According to r²SCAN+U, MoTaBa<sub>2</sub>O<sub>6</sub> [No. 225] (remark: without LO-TO splitting) has a top optical phonon of 809 cm⁻¹.